Computed values

With PBEsol+D3(BJ), we obtain for SrLiAs (P63/mmc) a stiffness matrix element C13 of 27.06 GPa, a stiffness matrix element C33 of 68.05 GPa, a stiffness matrix element C44 of 44.29 GPa, a VRH Poisson's ratio of 0.169, a longitudinal sound speed in the polycrystalline material of 4.885 km s⁻¹ and an aggregate shear-wave velocity VS of 3.082 km s⁻¹. Calculations on ZnCdC2N4 (R-3m) (1 + 1 superlattice) with PET-OMat-S (machine-learned potential) yield a ΔHf of 0.0 eV/atom. With HSE06+D3, we obtain for monoclinic W₂S₃Te (Pm) a max. Γ phonon freq. (computed cell) of 433.0 cm^-1. With r²SCAN+rVV10, we obtain for orthorhombic Ti₂TaCN₂ (Imm2) a calculated electronic band gap of 0.0 eV.